r2SCAN+rVV10//rev-vdW-DF2 predicts that RuCl2(CO)3 adsorbed on Ru(0001) precovered with 13.2 Al per nm² (1.59 nm² cell) (remark: the same calculation in rev-vdW-DF2 missed its lab check on clean surfaces; an adsorbed state may be short-lived; it may split as it lands; the search may have missed a lower arrangement of the layer; the clean surface's cell may differ in width) has a ΔΔE_ads vs. clean surface (positive = weaker binding) of 1.18 eV.